{"formula": "cubic PdAl", "sg": "P213", "case": "point defect Nb_Al, 1 in every 16 substituted", "xc": "MS2", "remark": "doubtful: it includes the strain energy of another functional's geometry", "energy of substitution [eV]": 1.9}
{"formula": "monoclinic V3Mo8", "sg": "C2/m", "case": "point defect Cr_V (site 2 of 2), 1 in every 9 substituted", "xc": "r2SCAN", "DOS within ~0.4 eV of EF [states/eV per atom]": 0.542}
{"formula": "MgZrZn2", "case": "thin film exposing the (110) face, approximately 9 Å thick, with Li on the outermost Mg sites", "xc": "PBEsol", "mean distance to the closest neighbouring atom [angstrom]": 2.758, "distance between the outermost atomic planes [angstrom]": 7.061, "dNN between a substituted site and the rest of the film [angstrom]": 2.836}
{"formula": "trigonal Na2Nb2Se3S", "sg": "P3m1", "xc": "DD-RSH-CAM", "theoretical largest energy gap near the Fermi level [eV]": 0.966, "theoretical electronic gap between occupied and empty levels [eV]": 0.966}